DFT results

With r²SCAN+rVV10, we obtain for a (0001) slab in vacuum with 6 cation layers cleaved from bulk wurtzite AlN (space group P6_3mc) ((2×2) cell, Cl⁻(ads) on the + face, H⁺(ads) on the − face, 4 of each per 33 Å²) (remark: not checked against measurements) an average M–(μ_3-NH) bond length at the P− surface of 1.90 Å and a mean q_Bader of NH bound to 3 cations (P− surface) of -1.73 e.